First-principles data

tetragonal Y5Ag2Bi (I4/mcm) / r2SCAN / ⟨q_Bader⟩(Y): 1.36 e / ⟨q_Bader⟩(Ag): -2.16 e / ⟨q_Bader⟩(Bi): -2.14 e